DFT results

r²SCAN ΔSCF on r²SCAN+rVV10 geometries predicts that a surface Co atom (bonded to H and 9 Co; level with the adsorbate-free surface's top heavy atom; one of 6 alike) beside reacted GeH4 (split into GeH (on Co) and 3 × H (on Co)) on bare Co(0001) (coverage 1.19 per nm²) (remark: its lab check passed, but had no case like this; other products may be lower; about the mean of a spin-split line) has a Co 2p3/2 BE shift from the substrate signal of -0.01 eV, a Co 2p3/2 BE shift from the substrate line (initial-state part only) of -0.02 eV and a screening component of the substrate-referenced cobalt 2p3/2 binding-energy shift of 0.01 eV.
r²SCAN ΔSCF on r²SCAN+rVV10 geometries gives a surface Co atom (bonded to 7 Si, and to Ge of the adsorbate; 0.5 Å below the adsorbate-free surface's top heavy atom) beside reacted GeH4 (split into GeH2 (on Co and Si) and 2 × H (on Si)) on clean Si-Co-Si trilayer-terminated CoSi<sub>2</sub>(111) (areal coverage of 0.91 per square nanometer) (remark: its lab check passed, but had no case like this; other products may be lower) a Co 2p3/2 BE shift from the substrate signal of 0.10 eV, a Co 2p3/2 BE shift from the substrate line (initial-state part only) of 0.14 eV and a screening component of the substrate-referenced cobalt 2p3/2 binding-energy shift of -0.04 eV.
RPBE ΔSCF on r²SCAN+rVV10 geometries predicts that a Co atom (bonded to 7 C, and to 3 Mo of the surface) of intact adsorbed CoCp(CO)2 on bare Mo(110) slab (areal coverage of 0.89 per square nanometer) (remark: not checked against measurements; less sure for a transition metal in a compound) has a core-level Co 2p3/2 binding-energy shift (relative to Co bonded to 7 C in gaseous CoCp(CO)2, after adding the adsorbate-free surface's work function) of -2.68 eV.
PBEsol ΔSCF on r²SCAN+rVV10 geometries gives a Co atom (in C3CoNO4; bonded to 3 C and N) of reacted Co(CO)3(NO) (inserted into a surface Si-Si bond) on H-covered Si(100)-p(2×1) with all dimers doubly occupied (one H per dimer Si) (areal coverage of 0.85 per square nanometer) (remark: not checked against measurements; other products may be lower; less sure, as electrons probably drifted into a level that the hole pulls down; less sure for a transition metal in a compound) a Co 2p3/2 CLS (ref. Co bonded to N and 3 C in Co(CO)<sub>3</sub>(NO) gas) of -2.56 eV.
PBEsol ΔSCF on r²SCAN+rVV10 geometries predicts that a Co atom (bonded to H and 2 C, and to 2 Si and Ti of the surface) of intact adsorbed CoCp2 on pristine (001) facet of C54-type TiSi<sub>2</sub> (areal coverage of 0.64 per square nanometer) (remark: not checked against measurements; the thin slab distorts; the surface is metastable, as it has a lower form; partly dissociated, with a bond stretched by over 18%; less sure for a transition metal in a compound) has a core-level Co 2p3/2 binding-energy shift (relative to Co bonded to 7 C in gaseous CoCp(CO)2, after adding the adsorbate-free surface's work function) of -4.45 eV.
RPBE ΔSCF on r²SCAN+rVV10 geometries predicts that a Co atom (bonded to 7 C, and to 2 Ru of the surface) of intact adsorbed CoCp(CO)2 on bare Ru(0001) slab (areal coverage of 0.99 per square nanometer) (remark: not checked against measurements; at best metastable, as a reacted form is lower; less sure for a transition metal in a compound) has a core-level Co 2p3/2 binding-energy shift (relative to Co bonded to 7 C in gaseous CoCp(CO)2, after adding the adsorbate-free surface's work function) of -2.38 eV.
PBEsol ΔSCF on r²SCAN+rVV10 geometries gives a Co atom (bonded to 7 C, and to 2 Ir of the surface) of intact adsorbed CoCp(CO)2 on Ir(111), with a quarter layer of O in fcc hollows (2×2) (coverage 0.98 per nm²) (remark: not checked against measurements; partly dissociated, with a bond stretched by over 18%; at best metastable, as a reacted form is lower; a bond of the surface opens; less sure for a transition metal in a compound) a core-level Co 2p3/2 binding-energy shift (relative to Co bonded to 7 C in gaseous CoCp(CO)2, after adding the adsorbate-free surface's work function) of -1.92 eV.
RPBE ΔSCF on r²SCAN+rVV10 geometries gives a Co atom (bonded to 7 C, and to Cu of the surface) of intact adsorbed CoCp(CO)2 on bare Cu(111) slab (areal coverage of 1.14 per square nanometer) (remark: not checked against measurements; less sure for a transition metal in a compound) a core-level Co 2p3/2 binding-energy shift (relative to Co bonded to 7 C in gaseous CoCp(CO)2, after adding the adsorbate-free surface's work function) of -2.60 eV.
PBEsol ΔSCF on r²SCAN+rVV10 geometries predicts that a Co atom (bonded to 7 C, and to Hf of the surface) of intact adsorbed CoCp(CO)2 on hydroxylated (-111) face of monoclinic-phase HfO<sub>2</sub> bearing 2.3 terminal and 2.3 bridging OH groups per square nanometer (areal coverage of 0.76 per square nanometer) (remark: not checked against measurements; a bond of the surface opens; less sure for a transition metal in a compound) has a core-level Co 2p3/2 binding-energy shift (relative to Co bonded to 7 C in gaseous CoCp(CO)2) of -1.40 eV.
PBEsol ΔSCF on r²SCAN+rVV10 geometries gives a Co atom (bonded to 5 C and Co; one of 2 alike) of gaseous dicobalt hexacarbonyl tert-butylacetylene (CCTBA) (isolated molecule) (remark: less sure for a transition metal in a compound) a core-level Co 2p3/2 binding-energy shift (relative to Co bonded to 7 C in gaseous CoCp(CO)2) of 0.41 eV.